We ran LDA on a (010)-cut slab of HgGa₂Se₂ (about 9 Å thick ({11-20} on the underlying hexagonal axes)) and found that its ionization energy is 5.08 eV.